## aqueous-phase oxidation of Si(GeH3)2(OH)-GeH3 (a cluster representing SiGe) at the Si-Ge bond by the HO2⁻ ion, 3 additional explicit water molecules, 1 M etchant, stepwise oxidation
ωB97M-V/C-PCM//B3LYP-D4 results
remark: this method missed its lab check
Gibbs free energy of the reactant complex relative to the separated reactants at 25 °C: -20.5 kJ mol⁻¹
Gibbs free energy of the first transition state (Si-O bond formation) relative to the separated reactants at 25 °C: 13.5 kJ mol⁻¹
ΔG(separated reactants → intermediate adduct) at 25 °C: -18.6 kJ mol⁻¹
Gibbs free energy of TS2 (Ge–O bond formation, Si–Ge and O–O bond cleavage, H transfer) relative to the separated reactants at 25 °C: 1.9 kJ mol⁻¹
Gibbs free energy of the product complex relative to the separated reactants at 25 °C: -453.6 kJ mol⁻¹

## hydrolysis of the Si–Ge bond in the SiGe cluster model Si(GeH3)2F-GeH3 by H2O in aqueous solution, 3 additional explicit water molecules, pure water, associative mechanism
ωB97M-V/SMD//B3LYP-D4 results
remark: this method missed its lab check
Gibbs free energy of the reactant complex relative to the separated reactants at 25 °C: 19.0 kJ mol⁻¹
ΔG_TS1 vs. isolated reactants (Si–O bond making plus 2 H transfers, T = 25 °C): 71.3 kJ mol⁻¹
Gibbs free energy at 25 °C of adduct intermediate Int1 referenced to the infinitely separated reactants: 71.1 kJ mol⁻¹
G_rel(TS2) at 25 °C (Si–Ge bond rupture, isolated reactants = 0): 81.4 kJ mol⁻¹
ΔG(IM2) relative to isolated reactants (bond cleaved, new group on central atom, T = 25 °C): 68.6 kJ mol⁻¹
TS3 Gibbs energy vs. free reactants (2 H transfers, 25 °C): 70.1 kJ mol⁻¹

## peracetic acid oxidation of the Ge–Ge bond of the Ge model cluster Ge(OH)3–GeH3 in water, 3 additional explicit water molecules, 1 M etchant, stepwise oxidation
PBE0-D3(BJ)/SMD//B3LYP-D4 results
remark: this method missed its lab check
Gibbs free energy of the reactant complex relative to the separated reactants at 25 °C: 16.9 kJ mol⁻¹
Gibbs free energy of the first transition state (Ge-O bond formation) relative to the separated reactants at 25 °C: 73.0 kJ mol⁻¹
ΔG(separated reactants → intermediate adduct) at 25 °C: 62.5 kJ mol⁻¹
ΔG‡ of TS2 measured from the separated reactants at 25 °C (Ge–O formation with Ge–Ge and O–O scission): 99.2 kJ mol⁻¹
Gibbs free energy of the product complex relative to the separated reactants at 25 °C: -343.8 kJ mol⁻¹

## reaction of HF with GeF3–OGe(OH)3 (model compound for GeO2) that cleaves the Ge–O linkage in aqueous solution, 3 extra explicit H2O, [etchant] = 1 M, associative pathway
PBE0-D3(BJ)/SMD//B3LYP-D4 results
remark: this method missed its lab check
Gibbs free energy of the reactant complex relative to the separated reactants at 25 °C: 13.9 kJ mol⁻¹
Gibbs free energy at 25 °C of adduct intermediate Int1 referenced to the infinitely separated reactants: -37.4 kJ mol⁻¹
G_rel(TS2) at 25 °C (Ge–O bond making, isolated reactants = 0): -18.9 kJ mol⁻¹
ΔG(separated reactants → adduct Int2) at 25 °C: -35.4 kJ mol⁻¹
ΔG(separated reactants → adduct IM3) at 25 °C: -40.9 kJ mol⁻¹
Gibbs free energy of the fourth intermediate (adduct) relative to the separated reactants at 25 °C: -30.9 kJ mol⁻¹

## Si-H bond oxidation by HO2⁻ in water (Si cluster model Si(SiH3)F2-H), 3 additional explicit water molecules, 1 M etchant, stepwise oxidation
ωB97M-V/C-PCM//B3LYP-D4 results
remark: this method missed its lab check
Gibbs free energy of the reactant complex relative to the separated reactants at 25 °C: 15.6 kJ mol⁻¹
ΔG(separated reactants → intermediate adduct) at 25 °C: -58.4 kJ mol⁻¹
Gibbs free energy of the product complex relative to the separated reactants at 25 °C: -505.5 kJ mol⁻¹

## Si(NH2)2(OH)-N(SiH3)2 + H3PO4 reaction in water (Si–N bond breaking, silicon nitride cluster model), 3 extra explicit H2O, [etchant] = 1 M, associative pathway
PBE0-D3(BJ)/SMD//B3LYP-D4 results
remark: this method missed its lab check
Gibbs free energy of the reactant complex relative to the separated reactants at 25 °C: -13.7 kJ mol⁻¹
Gibbs free energy of the first transition state (Si-O bond formation) relative to the separated reactants at 25 °C: -1.4 kJ mol⁻¹
Gibbs free energy at 25 °C of adduct intermediate Int1 referenced to the infinitely separated reactants: -27.5 kJ mol⁻¹
ΔG‡(TS2, H transfer) measured from the separated reactants at 25 °C: -2.5 kJ mol⁻¹
ΔG(separated reactants → adduct Int2) at 25 °C: -17.6 kJ mol⁻¹
ΔG‡ for Si-N bond cleavage via TS3 measured from the separated reactants at 25 °C: -11.2 kJ mol⁻¹

## aqueous Si-Si cleavage reaction between HF and the Si(SiH3)(OH)2-SiH3 cluster model of silicon, 3 extra explicit H2O, [etchant] = 1 M, associative pathway
LC-ωPBE-D3(BJ)/SMD//B3LYP-D4 results
remark: this method missed its lab check
Gibbs free energy of the reactant complex relative to the separated reactants at 25 °C: 20.2 kJ mol⁻¹
ΔG_TS1 vs. isolated reactants (Si–F bond making plus 2 H transfers, T = 25 °C): 56.5 kJ mol⁻¹
ΔG(separated reactants → intermediate adduct) at 25 °C: 40.1 kJ mol⁻¹
free energy of the second transition state (Si–Si bond breaking, 2 hydrogen transfers) with respect to the isolated reactants at 25 °C: 91.0 kJ mol⁻¹
Gibbs free energy of the product complex relative to the separated reactants at 25 °C: -100.9 kJ mol⁻¹

## oxidation of the Ge–H bond in the Ge cluster model Ge(GeH3)2(OH)-H by peracetic acid in aqueous solution, extra explicit H2O: 3, etchant: 1 mol/L, mechanism: one-step oxidation
ωB97M-V/SMD//B3LYP-D4 results
remark: this method missed its lab check
Gibbs free energy of the reactant complex relative to the separated reactants at 25 °C: 13.2 kJ mol⁻¹
Gibbs free energy of the product complex relative to the separated reactants at 25 °C: -369.3 kJ mol⁻¹

## Si(NHSiH3)(NH2)2-NHSiH3 + H3PO4 reaction in water (Si–N bond breaking, silicon nitride cluster model), 3 extra explicit H2O, [etchant] = 1 M, associative pathway
ωB97M-V/C-PCM//B3LYP-D4 results
remark: this method missed its lab check
Gibbs free energy of the reactant complex relative to the separated reactants at 25 °C: -3.4 kJ mol⁻¹
Gibbs free energy of the first transition state (Si-O bond formation) relative to the separated reactants at 25 °C: 14.2 kJ mol⁻¹
Gibbs free energy at 25 °C of adduct intermediate Int1 referenced to the infinitely separated reactants: -20.7 kJ mol⁻¹
ΔG(TS2, 2 H transfers) vs. separated reactants at 25 °C: 8.6 kJ mol⁻¹
ΔG(separated reactants → adduct Int2) at 25 °C: -25.2 kJ mol⁻¹
ΔG‡ for Si-N bond cleavage via TS3 measured from the separated reactants at 25 °C: -14.0 kJ mol⁻¹

## cleavage of the Si–O bond of Si(OH)3-OH by F⁻ in water, 3 extra explicit H2O, [etchant] = 1 M, associative pathway
DLPNO-CCSD(T)/CBS//B3LYP-D4 plus ωB97M-V/SMD solvation results
remark: this method missed its lab check
Gibbs free energy of the reactant complex relative to the separated reactants at 25 °C: 14.4 kJ mol⁻¹
Gibbs free energy of the first transition state (Si-F bond formation) relative to the separated reactants at 25 °C: 39.5 kJ mol⁻¹
ΔG(separated reactants → intermediate adduct) at 25 °C: 27.4 kJ mol⁻¹
Gibbs free energy of TS2 (Si–O bond cleavage with 2 H transfers) relative to the separated reactants at 25 °C: 78.6 kJ mol⁻¹
Gibbs free energy of the product complex relative to the separated reactants at 25 °C: 22.7 kJ mol⁻¹

## aqueous-phase oxidation of SiH(GeH3)2-GeH3 (a model cluster for SiGe) with H2O2 at the Si-Ge bond, extra explicit H2O: 3, etchant: 1 mol/L, mechanism: one-step oxidation
ωB97M-V/C-PCM//B3LYP-D4 results
remark: this method missed its lab check
Gibbs free energy of the reactant complex relative to the separated reactants at 25 °C: 41.5 kJ mol⁻¹
Gibbs energy of the transition state relative to the separated reactants (Si-O forms, Ge-O forms, Si-Ge breaks, O-O breaks and 3 H transfers, 25 °C): 154.7 kJ/mol
Gibbs free energy of the product complex relative to the separated reactants at 25 °C: -371.6 kJ mol⁻¹

## aqueous-phase oxidation of GeF3-SnH3 (a cluster representing GeSn) at the Ge-Sn bond by the HO2⁻ ion, 3 further explicit waters, etchant at 1 mol/L
LC-ωPBE-D3(BJ)/SMD//B3LYP-D4 results
remark: this method missed its lab check
Gibbs free energy of the reactant complex relative to the separated reactants at 25 °C: 61.8 kJ mol⁻¹
Gibbs free energy of the product complex relative to the separated reactants at 25 °C: -417.8 kJ mol⁻¹

## Si–Si bond cleavage by water in the Si cluster model Si(SiH3)2(OH)-SiH3 in the aqueous phase, no further explicit waters, etchant at 1 mol/L, direct path with no adduct
LC-ωPBE-D3(BJ)/SMD//B3LYP-D4 results
remark: this method missed its lab check; a structure keeps a stray imaginary mode
Gibbs free energy of the reactant complex relative to the separated reactants at 25 °C: 8.6 kJ mol⁻¹

## the aqueous cleavage of the Si-N bond of Si(NH2)3-NH2 (a cluster model of silicon nitride) by water (helped by ethylenediamine), 3 further explicit waters, etchant at 1 mol/L, associative path
LC-ωPBE-D3(BJ)/SMD//B3LYP-D4 results
remark: this method missed its lab check
Gibbs free energy of the reactant complex relative to the separated reactants at 25 °C: 8.6 kJ mol⁻¹
ΔG at 25 °C from the separated reactants to the first transition state (Si–O bond formation with hydrogen transfer): 57.2 kJ mol⁻¹
Gibbs free energy at 25 °C of adduct intermediate Int1 referenced to the infinitely separated reactants: 58.4 kJ mol⁻¹
ΔG‡(TS2, H transfer) measured from the separated reactants at 25 °C: 55.2 kJ mol⁻¹
ΔG(separated reactants → adduct Int2) at 25 °C: 7.0 kJ mol⁻¹
ΔG‡ for Si-N bond cleavage via TS3 measured from the separated reactants at 25 °C: 14.3 kJ mol⁻¹

## the aqueous cleavage of the Hf-O bond of Hf(OH)3-OTi(OH)3 (a cluster model of doped or mixed HfO2) by F⁻, 3 further explicit waters, etchant at 1 mol/L, a path on which the metal first binds the new group
r²SCAN-D4/SMD//B3LYP-D4 results
remark: this method missed its lab check; includes the metal's uptake of water; the metal may hold too few waters; forms with a further bridge, which can be much lower, were left out
Gibbs free energy of the reactant complex relative to the separated reactants at 25 °C: -59.8 kJ mol⁻¹
Gibbs free energy of the first transition state (Hf-F bond formation) relative to the separated reactants at 25 °C: -15.8 kJ mol⁻¹
G(first intermediate) − G(separated reactants) at 25 °C (intermediate with the bond intact and a new non-water group on the metal): -77.1 kJ mol⁻¹
ΔG‡(TS2, H transfer) measured from the separated reactants at 25 °C: -35.4 kJ mol⁻¹
Gibbs free energy of the second intermediate (bond intact, new non-water ligand on the metal) relative to the separated reactants at 25 °C: -56.2 kJ mol⁻¹
ΔG‡ for Hf-O bond cleavage via TS3 measured from the separated reactants at 25 °C: -21.6 kJ mol⁻¹

## aqueous cleavage of the Si-O bond of SiH2(SiH3)-OH (a cluster model of silicon) by F⁻, 3 extra explicit H2O, [etchant] = 1 M, associative pathway
ωB97M-V/C-PCM//B3LYP-D4 results
remark: this method missed its lab check
Gibbs free energy of the reactant complex relative to the separated reactants at 25 °C: 19.5 kJ mol⁻¹
ΔG(separated reactants → intermediate adduct) at 25 °C: 24.7 kJ mol⁻¹
Gibbs free energy of the product complex relative to the separated reactants at 25 °C: 26.1 kJ mol⁻¹

## Si–O bond rupture in the SiF3-OSi(NH2)3 cluster model of silicon oxynitride on acid hydrolysis by H3O⁺ in aqueous medium, 3 extra explicit H2O, [etchant] = 1 M, associative pathway
ωB97M-V/SMD//B3LYP-D4 results
remark: this method missed its lab check
Gibbs free energy of the reactant complex relative to the separated reactants at 25 °C: -2.8 kJ mol⁻¹
Gibbs free energy at 25 °C of adduct intermediate Int1 referenced to the infinitely separated reactants: -9.7 kJ mol⁻¹
ΔG(separated reactants → adduct Int2) at 25 °C: -24.5 kJ mol⁻¹
relative Gibbs energy of the third transition state (hydrogen transfer, 25 °C, separated reactants = 0): 1.3 kJ mol⁻¹
ΔG(separated reactants → adduct IM3) at 25 °C: 1.2 kJ mol⁻¹
free energy of the Si–O bond-breaking transition state TS4 relative to the isolated reactants at 25 °C: 4.3 kJ mol⁻¹

## Si(OH)2O(SiH2O) ring + OH⁻ reaction (aqueous, Si-O cleavage at Si(OH)2-O, strained SiO2 cluster model), 3 extra explicit H2O, [etchant] = 1 M, associative pathway
PBE0-D3(BJ)/SMD//B3LYP-D4 results
remark: this method missed its lab check
Gibbs free energy of the reactant complex relative to the separated reactants at 25 °C: -32.2 kJ mol⁻¹
Gibbs free energy at 25 °C of adduct intermediate Int1 referenced to the infinitely separated reactants: 8.4 kJ mol⁻¹
ΔG‡(TS2, H transfer) measured from the separated reactants at 25 °C: 11.6 kJ mol⁻¹
ΔG(separated reactants → adduct Int2) at 25 °C: 10.2 kJ mol⁻¹
ΔG(separated reactants → adduct IM3) at 25 °C: -49.1 kJ mol⁻¹
free energy of the Si–O bond-breaking transition state TS4 relative to the isolated reactants at 25 °C: -45.7 kJ mol⁻¹

## aqueous cleavage of the Si-H bond of SiH(SiH3)2-H (a cluster model of silicon) by HF2⁻ with NH4⁺, 3 extra explicit H2O, [preassociated etchant] = 1 M, associative mechanism
LC-ωPBE-D3(BJ)/SMD//B3LYP-D4 results
remark: this method missed its lab check
Gibbs free energy of the reactant complex relative to the separated reactants at 25 °C: 28.7 kJ mol⁻¹
ΔG_TS1 vs. isolated reactants (Si–F bond making plus 2 H transfers, T = 25 °C): 75.8 kJ mol⁻¹
ΔG(separated reactants → intermediate adduct) at 25 °C: 72.7 kJ mol⁻¹
Gibbs free energy of TS2 (Si–H bond cleavage with H transfer) relative to the separated reactants at 25 °C: 87.7 kJ mol⁻¹
Gibbs free energy of the product complex relative to the separated reactants at 25 °C: -31.5 kJ mol⁻¹

## the aqueous cleavage of the Ge-H bond of GeH(GeH3)2-H (a cluster model of germanium) by water, 3 further explicit waters, in pure water, direct path with no adduct
DLPNO-CCSD(T)/CBS//B3LYP-D4 plus ωB97M-V/SMD solvation results
remark: this method missed its lab check
Gibbs free energy of the reactant complex relative to the separated reactants at 25 °C: 24.5 kJ mol⁻¹
ΔGTS relative to the free reactants at 25 °C (Ge–O formed, Ge–H broken, 4 H transferred): 211.9 kJ mol⁻¹
Gibbs free energy of the product complex relative to the separated reactants at 25 °C: 26.4 kJ mol⁻¹

## reaction of HCl with TiF3–OTi(OH)3 (model compound for TiO2) that cleaves the Ti–O linkage in aqueous solution, reactants plus 3 explicit H2O, preformed etchant complex conc. 1 M, incoming group attaches to the metal first
LC-ωPBE-D3(BJ)/SMD//B3LYP-D4 results
remark: this method missed its lab check; includes the metal's uptake of water; the metal may hold too few waters; forms with a further bridge, which can be much lower, were left out
Gibbs free energy of the reactant complex relative to the separated reactants at 25 °C: -16.8 kJ mol⁻¹
Gibbs free energy of the first transition state (Ti-Cl bond formation) relative to the separated reactants at 25 °C: -6.2 kJ mol⁻¹
G(first intermediate) − G(separated reactants) at 25 °C (intermediate with the bond intact and a new non-water group on the metal): -25.6 kJ mol⁻¹
ΔG‡(TS2, H transfer) measured from the separated reactants at 25 °C: -1.9 kJ mol⁻¹
Gibbs free energy of the second intermediate (bond intact, new non-water ligand on the metal) relative to the separated reactants at 25 °C: -14.3 kJ mol⁻¹
ΔG‡ for Ti-O bond cleavage via TS3 measured from the separated reactants at 25 °C: 31.1 kJ mol⁻¹

## Si–H oxidation reaction between SiH2F-H and H2O2 in water, 3 additional explicit water molecules, 1 M etchant, stepwise oxidation
ωB97M-V/SMD//B3LYP-D4 results
remark: this method missed its lab check
Gibbs free energy of the reactant complex relative to the separated reactants at 25 °C: 22.8 kJ mol⁻¹
Gibbs free energy at 25 °C of adduct intermediate Int1 referenced to the infinitely separated reactants: 16.6 kJ mol⁻¹
ΔG(TS2, 2 H transfers) vs. separated reactants at 25 °C: 48.2 kJ mol⁻¹
ΔG(separated reactants → adduct Int2) at 25 °C: 39.5 kJ mol⁻¹
Gibbs energy of the third transition state relative to the separated reactants (Si-O forms, H-O forms, Si-H breaks and O-O breaks, 25 °C): 101.3 kJ/mol
Gibbs free energy of the product complex relative to the separated reactants at 25 °C: -430.9 kJ mol⁻¹

## aqueous cleavage of the Hf-O bond of HfF3-OSi(OH)3 (a cluster model of a silicate of Hf) by acid hydrolysis with H3O⁺, 3 extra explicit H2O, [etchant] = 1 M, hydrolysis pathway
PBE0-D3(BJ)/SMD//B3LYP-D4 results
remark: this method missed its lab check; includes the metal's uptake of water; the metal may hold too few waters; forms with a further bridge, which can be much lower, were left out
Gibbs free energy of the reactant complex relative to the separated reactants at 25 °C: -44.3 kJ mol⁻¹
Gibbs energy of the activated complex for hafnium–oxygen bond rupture minus that of the isolated reactants at 25 °C: -8.1 kJ mol⁻¹
Gibbs free energy of the product complex relative to the separated reactants at 25 °C: -48.0 kJ mol⁻¹

## Si-C bond breaking by HF in the water-solvated Si(CH3)2(OH)-CH3 cluster model of a low-permittivity organosilicate, with 3 extra water molecules treated explicitly, 1 mol L⁻¹ etchant, via a dissociative pathway
LC-ωPBE-D3(BJ)/SMD//B3LYP-D4 results
remark: this method missed its lab check
Gibbs free energy of the reactant complex relative to the separated reactants at 25 °C: 21.0 kJ mol⁻¹
Gibbs energy of the first transition state relative to the separated reactants (Si-C breaks and H transfer, 25 °C): 157.1 kJ/mol
free energy of the bond-cleaved intermediate (no replacement group bound) with respect to the isolated reactants at 25 °C: 122.0 kJ mol⁻¹
G_rel(TS2) at 25 °C (Si–F bond making, isolated reactants = 0): 147.5 kJ mol⁻¹
Gibbs free energy of the product complex relative to the separated reactants at 25 °C: -94.1 kJ mol⁻¹